Calculated properties

At the LAK on r2SCAN geometries level, an O atom (bonded to 2 In and 1 Ga; 3.18 Å from the defect) at an O vacancy (charge +2; the missing O was bonded to 2 In, 1 Ga and 1 Zn; nearest metals Zn at 1.9 Å, In at 2.3 Å, In at 2.5 Å, Ga at 2.5 Å and Ga at 3.6 Å) in amorphous indium gallium zinc oxide with an atomic ratio of In:Ga:Zn = 10:1:1 (remark: such values missed their lab check; a learned potential made the glass) shows a quadrupole coupling C_Q of ¹⁷O of 4.80 MHz.
According to DFT-r2SCAN, an In atom (bonded to 6 O; 2.68 Å from the defect) at interstitial H (charge +1; as a hydroxyl; nearest metals Zn at 2.4 Å, Zn at 2.6 Å, In at 2.7 Å, Ga at 3.0 Å and In at 3.0 Å) in a-InGaZnO4 cooled at a rate of 270 × 10¹² K/s (remark: not checked against measurements; a learned potential made the glass; includes a lasting rearrangement of the glass; without the cell's charged background, about 0.2 eV higher per unit of positive charge; with the core hole its sign may differ) has an initial-state In 1s binding-energy shift (relative to its element's mean in the defect-free film) of 0.13 eV and an initial-state In 1s binding-energy shift (relative to the same atom without the defect) of 0.31 eV.
According to ωB97M-V//ωB97X-D3(BJ), gaseous Rh(MeCp)(C2H4)⁺ (cation of: (ethylene)(methylcyclopentadienyl)rhodium) has a ground-state spin multiplicity of 2.
According to r2SCAN ΔSCF on r2SCAN+rVV10 geometries, an Al atom (in CH3Al; bonded to C, and to 2 O of the surface) of the adsorbed product of the step O-AlMe2* + H → O-AlMe* + CH4 (earlier: AlMe3 monomer binds at O-H and loses Me as CH4) on α-cristobalite SiO2(101) with 4.9 single silanols per nm² (coverage 0.61 per nm²) (remark: not checked against measurements; the product may have lower forms) has a core-level Al 2p3/2 binding-energy shift (relative to Al bonded to 3 C in gaseous AlMe3) of 0.14 eV, an initial-state part of the Al 2p3/2 shift (relative to Al bonded to 3 C in gaseous AlMe3) of 1.02 eV and a final-state (screening) part of the Al 2p3/2 shift (relative to Al bonded to 3 C in gaseous AlMe3) of -0.88 eV.
At the scalar-relativistic Hartree-Fock level, a pair of neutral Al and As atoms in vacuum (pair energy minus the sum of the isolated-atom energies, lowest state found) (remark: not checked against measurements) shows an interaction energy (1.1 Å apart) of 48.43 eV, an interaction energy (1.2 Å apart) of 33.44 eV, an interaction energy (1.3 Å apart) of 23.14 eV, an interaction energy (1.4 Å apart) of 15.81 eV, an interaction energy (1.5 Å apart) of 10.58 eV and an interaction energy (1.6 Å apart) of 6.914 eV.
At the B2GP-PLYP-D3(BJ)//ωB97X-D3(BJ) level, the gas-phase dissociative electron attachment e⁻ + LaCl2(NHMe) → LaCl(NHMe) + Cl⁻ (remark: not checked against measurements) shows a thermochemical threshold energy at 0 K of 1.85 eV.
At the HSE06 on r2SCAN geometries level, an In atom (bonded to 6 O; 2.81 Å from the defect) at interstitial H (charge +1; as a hydroxyl; nearest metals Zn at 2.4 Å, Zn at 2.6 Å, Zn at 2.6 Å, In at 2.7 Å and In at 2.8 Å) in In-Zn-O in the amorphous phase (In:Zn at. ratio 1:2) (remark: such values missed their lab check, which had only other elements; a learned potential made the glass) shows a quadrupole coupling C_Q of ¹¹⁵In of -273 MHz.
At the r2SCAN ΔSCF on HSE06 geometries level, an O atom (bonded to 1 H at 0.97 Å and 3 Al at 1.98 to 2.10 Å; bonded to the added H; 1.7 Å into the amorphous Al2O3 from the interface) at an O vacancy with added 2 H (charge +4; 0.1 Å into the amorphous InGaZn4O7 from the interface) in a stack of amorphous Al2O3 on an amorphous InGaZn4O7 substrate (remark: atoms' shifts narrowly missed their lab check; one small model of the interface; includes a wider rearrangement of the stack; the passivant doesn't stay bonded at the defect; includes this model's interface dipole) shows a core-level O 1s binding-energy shift (relative to the mean line inside the amorphous InGaZn4O7 without the defect) of 3.37 eV.